Simulation summary

At the the RPA on the bulk modulus (on r2SCAN's orbitals) level, hexagonal Laves phase WBe2 shows a RPA bulk modulus of 227 GPa.